DFT results

tetragonal WFe₂Al(110) surface (P4/mmm, no. 123), 4.0 Å thick film by GGA-PBEsol => electronic density of states near the Fermi level (within about 0.2 eV) 0.994 states/eV per atom, spin polarization near EF -30.55 %, highest spin moment of any atom 0.469 μ_B
Sb3Te4 (Cmmm) by AM05 => electronic density of states near the Fermi level (within about 0.4 eV) 0.385 states/eV per atom
hexagonal Ti₅CuSb₃ (P6₃/mcm, no. 193), As_Sb, site fraction 1/12 by GGA-PBEsol => energy of substitution -0.63 eV
hexagonal BaHfAu₂Ga₂(11-20) surface (P-6m2, no. 187), 8.9 Å thick film by vdW-DF3-opt1 => electronic density of states near the Fermi level (within about 0.2 eV) 0.751 states/eV per atom
Mg2MnRh3 (P4/mmm), neutral Mg vacancy, 24-atom cell, from the pure elements by GGA-PBEsol => defect formation energy 3.19 eV
rhombohedral Sc₄Y₄As₄BiSb₃ (R3m, no. 160) by PET-OMat-S (machine-learned potential) => θD^el 282.2 K
orthorhombic PtPd₁₄Bi (Amm2, no. 38), Pt_Pd⁰ (site 7 of 7), 32-atom supercell by r²SCAN => mean radial displacement of the defect's first coordination shell (positive outward) -0.002 Å, maximum host-atom displacement Δr_max 0.036 Å
Mg₃Y₂Au₄, (10-10)-oriented film, thickness: approx. 8 Å, indexing: ordered cell, substitution: Cu for outermost Au by r²SCAN => electronic density of states near the Fermi level (within about 0.2 eV) 0.484 states/eV per atom
orthorhombic La₂PtAs (Cmcm, no. 63) by r²SCAN => formation energy per atom -1.50 eV/atom
Ca2MgPt7P3 (I-4m2), neutral Ca vacancy, 26-atom cell by HISS => electronic density of states near the Fermi level (within about 0.4 eV) 0.258 states/eV per atom
orthorhombic La₂Cu₅PdNi₄ (Cmmm, no. 65) by r²SCAN => electronic density of states near the Fermi level (within about 0.4 eV) 0.483 states/eV per atom, mixing energy relative to LaPd₃Ni₂ and LaCu₃Ni₂ in the P6/mmm structure -24.48 meV/atom
SrAu₂Al₂, (100)-oriented film, thickness: approx. 9 Å, indexing: ordered cell, substitution: Ge for outermost Al by HISS+SOC => calculated band-gap energy 0.00 eV
trigonal GeSi₁₁ (P31m, no. 157), Ge_Si⁰ (site 2 of 5), 36-atom supercell by r²SCAN => mean radial displacement of the defect's first coordination shell (positive outward) 0.032 Å, maximum host-atom displacement Δr_max 0.035 Å
trigonal Hf₃IrAu₂Al₃ (P31m, no. 157), Hf_Au⁰, 27-atom supercell by r2SCAN+SOC => electronic density of states near the Fermi level (within about 0.4 eV) 0.502 states/eV per atom
CuSn2, (001) film, about 12 Å thick, with Sb for the outermost Sn by GGA-PBEsol => calculated band-gap energy 0.00 eV
cubic MgNbCo₂(110) surface (Fm-3m, no. 225), 4.2 Å thick film by GGA-PBEsol => electronic density of states near the Fermi level (within about 0.2 eV) 0.943 states/eV per atom, highest spin moment of any atom 0.000 μ_B
NaO (P63/mmc), neutral Cu interstitial, 32-atom cell by LDA+U => calculated widest DOS gap near the Fermi level EF 1.763 eV, calculated electronic gap between occupied and empty levels 0.000 eV
orthorhombic LaCuHf₂N₄ (Cmcm, no. 63), S_N (next to 4 Hf), site fraction 1/16 by SevenNet-0+D3(BJ) (machine-learned potential) => energy of substitution 0.13 eV
Y3Au2Ag3 (P-62m), (10-10) surface, 6.4 Å film by HSE (remark: doubtful: it includes the strain energy of another functional's geometry) => surface energy γ 1.34 J m⁻²
ZrRhCuIn, (110) film, about 9 Å thick by HSE12+SOC => electronic density of states near the Fermi level (within about 0.2 eV) 0.410 states/eV per atom
tetragonal NbW₅Mo₂ (I4/mmm, no. 139) by r²SCAN => a 6.354 Å, unit-cell edge length c 6.359 Å
Lu2Pt (Pnma) by HSEsol => calculated band-gap energy 0.00 eV
NiAs-type IrSn, Sb_Ir, Sb doping level: 8.33% by GGA-PBEsol => electronic density of states near the Fermi level (within about 0.4 eV) 0.506 states/eV per atom
cubic YAuAgAl (F-43m, no. 216), Ag_Al⁰, 32-atom supercell by r²SCAN => mean radial displacement of the defect's first coordination shell (positive outward) 0.069 Å, maximum host-atom displacement Δr_max 0.086 Å
monoclinic ZrTi₄Ir(100) surface (C2/m, no. 12), 16.1 Å thick film by HSE03 => work function Φ 3.48 eV
rhombohedral ZnBi₂MnO₆ (R3, no. 146), Hᵢ⁰, 30-atom supercell by r2SCAN+rVV10 => total spin moment per cell 10 μ_B, highest spin moment of any atom 3.349 μ_B
trigonal TiPt₄Se₅Te₅ (P3m1, no. 156), Tiᵢ⁰, 45-atom supercell by OFR2 => electronic density of states near the Fermi level (within about 0.4 eV) 0.428 states/eV per atom, spin polarization near EF 18.35 %, total spin moment per cell 2.96 μ_B, highest spin moment of any atom 0.854 μ_B
tetragonal Fe₂Al₃ (I4/mmm, no. 139), Al_Fe⁰, in the iron-rich limit, using a cell of 25 atoms by MACE-MPA-0 (machine-learned potential) => defect formation energy 1.47 eV
orthorhombic copper zinc silicon sulfide (Pmn2₁, no. 31), Sn_Cu, site fraction 1/8 by r2SCAN+rVV10 (remark: doubtful: it includes the strain energy of another functional's geometry) => energy of substitution 3.01 eV
orthorhombic Pd₃S(100) surface (Cmcm, no. 63), 14.6 Å thick film by GGA-PBEsol => electronic density of states near the Fermi level (within about 0.2 eV) 0.461 states/eV per atom
monoclinic Zr₅P₂Se₄ (C2/m, no. 12), Pb_Zr (site 1 of 3), site fraction 1/15 by PET-OMAD-S (machine-learned potential) (remark: doubtful: it includes the strain energy of another functional's geometry) => energy of substitution 3.09 eV
tetragonal Ba₅Ge₂Bi (I4/mcm, no. 140), Geᵢ⁰, 32-atom supercell by HISS => electronic density of states near the Fermi level (within about 0.4 eV) 0.310 states/eV per atom